DFT results

Crystal & Symmetry & Functional & Bulk modulus in the Reuss approximation at 300 K computed with a machine-learned force field [GPa] \\
\hline
LuNiCd$_{7}$ & No. 63 & a learned potential, Reuss's bound at 300 K, on a structure that the potential relaxed and DFT didn't & 68 \\